{"formula": "monoclinic Na2AgIrF8 (sodium silver iridium fluoride)", "sg": "P2/m", "xc": "DFT-r2SCAN", "nearest neighbours (Ir–F) [Å]": 1.92, "nearest neighbours (Ag–F) [Å]": 2.02, "nearest neighbours (Na–F) [Å]": 2.22}
{"formula": "trigonal NaLaBe2H8 (sodium lanthanum beryllium hydride)", "sg": "P-3", "xc": "DFT-r2SCAN", "nearest neighbours (Be–H) [Å]": 1.41, "nearest neighbours (Na–H) [Å]": 2.23, "nearest neighbours (La–H) [Å]": 2.41}
{"formula": "hexagonal Cu3Zn intermetallic", "sg": "P6_3/mmc", "xc": "DFT-r2SCAN", "nearest neighbours (Cu–Cu) [Å]": 2.54, "nearest neighbours (Cu–Zn) [Å]": 2.56}
{"formula": "orthorhombic Pb2MgO5 (lead magnesium oxide)", "sg": "Cmcm", "xc": "DFT-r2SCAN", "nearest neighbours (Mg–O) [Å]": 2.01, "nearest neighbours (Pb–O) [Å]": 2.11}
{"formula": "trigonal Pd2In2Al intermetallic", "sg": "P-3m1", "xc": "DFT-r2SCAN", "nearest neighbours (Pd–Al) [Å]": 2.64, "nearest neighbours (Pd–In) [Å]": 2.76}
{"formula": "trigonal GaCr3S6 (gallium chromium sulfide)", "sg": "P3m1", "xc": "DFT-r2SCAN", "nearest neighbours (Ga–S) [Å]": 2.23, "nearest neighbours (Cr–S) [Å]": 2.30}
{"formula": "monoclinic NpSb3S6", "sg": "P2_1/m", "xc": "r²SCAN+rVV10", "nearest neighbours (Sb–S) [Å]": 2.46, "nearest neighbours (Np–S) [Å]": 2.84}
{"formula": "Cs2SrInSb2", "sg": "Ibam", "xc": "r²SCAN+rVV10", "nearest neighbours (In–Sb) [Å]": 3.12, "nearest neighbours (Sr–Sb) [Å]": 3.28, "nearest neighbours (Cs–Sb) [Å]": 3.81}
{"formula": "TiNiP2", "sg": "Pnma", "xc": "DFT-r2SCAN", "nearest neighbours (Ni–P) [Å]": 2.27, "nearest neighbours (Ti–P) [Å]": 2.46}
{"formula": "Y2RuAl", "sg": "P4/mmm", "xc": "DFT-r2SCAN", "nearest neighbours (Y–Ru) [Å]": 2.96, "nearest neighbours (Y–Al) [Å]": 3.13}
{"formula": "monoclinic K2AuI (potassium gold iodide)", "sg": "P2_1/m", "xc": "r²SCAN+rVV10", "nearest neighbours (Au–Au) [Å]": 2.92, "nearest neighbours (K–Au) [Å]": 3.36, "nearest neighbours (K–I) [Å]": 3.39}
{"formula": "tetragonal Na5LaW4O16 (sodium lanthanum tungsten oxide)", "sg": "I4_1/a", "xc": "DFT-r2SCAN", "nearest neighbours (W–O) [Å]": 1.76, "nearest neighbours (Na–O) [Å]": 2.28, "nearest neighbours (La–O) [Å]": 2.49}
{"formula": "orthorhombic ZrZnIn intermetallic", "sg": "Cmmm", "xc": "DFT-r2SCAN", "nearest neighbours (Zr–Zn) [Å]": 2.90, "nearest neighbours (Zn–In) [Å]": 2.99}
{"formula": "tetragonal Ta5Mo4Co intermetallic", "sg": "P4/mmm", "xc": "DFT-r2SCAN", "nearest neighbours (Ta–Co) [Å]": 2.72, "nearest neighbours (Ta–Mo) [Å]": 2.75}
{"formula": "tetragonal MoPd3 intermetallic", "sg": "I4/mmm", "xc": "DFT-r2SCAN", "nearest neighbours (Mo–Pd) [Å]": 2.73, "nearest neighbours (Pd–Pd) [Å]": 2.73}
{"formula": "trigonal AcB12H12", "sg": "P31c", "xc": "DFT-r2SCAN", "nearest neighbours (B–H) [Å]": 1.20, "nearest neighbours (Ac–H) [Å]": 2.59}
{"formula": "Ba3Pt4Bi4", "sg": "P-1", "xc": "r²SCAN+rVV10", "nearest neighbours (Pt–Bi) [Å]": 2.70, "nearest neighbours (Ba–Pt) [Å]": 3.21}
{"formula": "Rb2TlCrBr6", "sg": "P21/c", "xc": "r²SCAN+U+rVV10", "nearest neighbours (Cr–Br) [Å]": 2.52, "nearest neighbours (Tl–Br) [Å]": 3.14, "nearest neighbours (Rb–Br) [Å]": 3.39}
{"formula": "C18H20N2O4S2", "sg": "P-1", "xc": "r²SCAN+rVV10", "nearest neighbours (C–H) [Å]": 1.08, "nearest neighbours (C–N) [Å]": 1.27, "nearest neighbours (C–C) [Å]": 1.38, "nearest neighbours (O–S) [Å]": 1.45}
{"formula": "orthorhombic YZn3Ga2 intermetallic", "sg": "Immm", "xc": "DFT-r2SCAN", "nearest neighbours (Zn–Zn) [Å]": 2.41, "nearest neighbours (Ga–Ga) [Å]": 2.45, "nearest neighbours (Zn–Ga) [Å]": 2.50, "nearest neighbours (Y–Zn) [Å]": 2.99}
{"formula": "tetragonal LaMoMnSi2 (lanthanum molybdenum manganese silicide)", "sg": "I-4m2", "xc": "DFT-r2SCAN", "nearest neighbours (Mn–Si) [Å]": 2.52, "nearest neighbours (Mo–Si) [Å]": 2.52, "nearest neighbours (La–Si) [Å]": 3.18}
{"formula": "hexagonal Hf6NiGa2 intermetallic", "sg": "P-62m", "xc": "DFT-r2SCAN", "nearest neighbours (Hf–Ni) [Å]": 2.57, "nearest neighbours (Hf–Ga) [Å]": 2.89}
{"formula": "trigonal SrPdPt2Ge2 (strontium palladium platinum germanide)", "sg": "P-3m1", "xc": "DFT-r2SCAN", "nearest neighbours (Pt–Ge) [Å]": 2.48, "nearest neighbours (Pd–Pt) [Å]": 2.81, "nearest neighbours (Sr–Ge) [Å]": 3.36}
{"formula": "tetragonal HfTiRh intermetallic", "sg": "P4/mmm", "xc": "DFT-r2SCAN", "nearest neighbours (Ti–Rh) [Å]": 2.71, "nearest neighbours (Hf–Rh) [Å]": 2.80}
{"formula": "orthorhombic nickel manganite", "sg": "Fdd2", "xc": "r²SCAN+U", "nearest neighbours (Mn–O) [Å]": 1.92, "nearest neighbours (Ni–O) [Å]": 1.97}
{"formula": "tetragonal HfPd12Al3 intermetallic", "sg": "P4/mmm", "xc": "DFT-r2SCAN", "nearest neighbours (Pd–Al) [Å]": 2.70, "nearest neighbours (Pd–Pd) [Å]": 2.73, "nearest neighbours (Hf–Pd) [Å]": 2.77}
{"formula": "rhombohedral HgGeF6", "sg": "R-3", "xc": "DFT-r2SCAN", "nearest neighbours (Ge–F) [Å]": 1.80, "nearest neighbours (Hg–F) [Å]": 2.31}
{"formula": "triclinic V6MgO5F19", "sg": "P1", "xc": "r²SCAN+U+rVV10", "nearest neighbours (V–O) [Å]": 1.59, "nearest neighbours (V–F) [Å]": 1.70, "nearest neighbours (Mg–F) [Å]": 1.87}
{"formula": "rhombohedral Mg3TiTa3N8 (magnesium titanium tantalum nitride)", "sg": "R-3m", "xc": "DFT-r2SCAN", "nearest neighbours (Ti–N) [Å]": 2.06, "nearest neighbours (Ta–N) [Å]": 2.10, "nearest neighbours (Mg–N) [Å]": 2.19}
{"formula": "trigonal Ba3Fe2HfO9 (barium iron hafnium oxide)", "sg": "P-3m1", "xc": "r²SCAN+U", "nearest neighbours (Fe–O) [Å]": 1.96, "nearest neighbours (Hf–O) [Å]": 2.08, "nearest neighbours (Ba–O) [Å]": 2.80}
{"formula": "Pd7AuTe2", "sg": "I4/mmm", "xc": "DFT-r2SCAN", "nearest neighbours (Pd–Te) [Å]": 2.65, "nearest neighbours (Pd–Au) [Å]": 2.83, "nearest neighbours (Pd–Pd) [Å]": 2.83}
{"formula": "orthorhombic Sc2Ni3Si5 (scandium nickel silicide)", "sg": "Cmc2_1", "xc": "DFT-r2SCAN", "nearest neighbours (Ni–Si) [Å]": 2.23, "nearest neighbours (Sc–Ni) [Å]": 2.53, "nearest neighbours (Sc–Si) [Å]": 2.71}